Calculated properties

α-cristobalite SiO₂(101) surface with a single-silanol density of 4.9 nm⁻², reaction O-MoCl4* + iPrOH → O-MoCl3(OiPr)* + HCl (co-reactant's ligand exchange; following O-H* + MoCl5 → O-MoCl4* + HCl; the grafted Mo is bonded to one O of the surface), 1.63 nm² supercell / HSE06-D3(BJ)//r²SCAN+rVV10 (remark: not checked against measurements) / adsorption energy before reaction (negative if bound): -1.11 eV / overall reaction energy, from separated reactants to separated products: 0.10 eV / overall reaction energy at the best site found, separated reactants to separated products: -0.45 eV / reaction energy from separated reactants to adsorbed products, before desorption: -0.24 eV / E_des of the gaseous product: 0.33 eV
otherwise H-covered Si(001)-2×1, reaction PH2C(CH3)3(g) → PHC(CH3)3* + H* (dissociative adsorption) at the two atoms of one dimer (bare Si and bare Si), 2.36 nm² cell / RPBE//r²SCAN+rVV10 (remark: not checked against measurements) / adsorption energy before reaction (negative if bound): -0.59 eV / energy change on going from the separated reactants to the product: -1.50 eV
otherwise H-covered Si(001)-2×1, reaction SiHCl3(g) → SiHCl2* + Cl* (dissociative adsorption) at the two atoms of one dimer (bare Ge and bare Ge), 2.36 nm² cell / RPBE//r²SCAN+rVV10 (remark: not checked against measurements) / adsorption energy before reaction (negative if bound): 0.15 eV / energy change on going from the separated reactants to the product: -0.69 eV